First-principles data

Formula  System  Method  Remark  Percolation barrier for migration, referenced to the deepest site, charge +1 [eV]
a-InGaZnO4 with interstitial H  sample #4, 168 atoms  DFT-HSE06  a learned potential made the glass; the activation energy is too high, to judge by measurements; the highest saddle's energy is only estimated  1.51